First-principles data

HfIn (No. 123)
functional: r²SCAN
E_form: -0.26 eV/atom

Rh3Ge4 (Pnma)
functional: r²SCAN
E_form: -0.45 eV/atom